Computed values

1. PtCuAl3 (P3m1), neutral Cu-on-Pt antisite, 30-atom cell: revPBE density of states N(E) averaged over approximately EF ± 0.4 eV 0.230 states/eV per atom
2. HfPt2Se5Te (Cm), (010) slab, t_film = 3.8 Å: DFT (r2SCAN) conduction band minimum below the vacuum level 4.99 eV